DFT results

When triclinic Cd5CuZnSTe6 [P1] (large pair separation) is calculated with mBEEF (remark: doubtful: it includes the strain energy of another functional's geometry), the interaction energy of the pair (negative for attraction) is -0.151 eV.